Calculated properties

compound, functional, shortest Mo-Mo distance [Å]
Σ29 (423)[11-2] symmetric tilt grain boundary in bcc Mo, r2SCAN, 2.39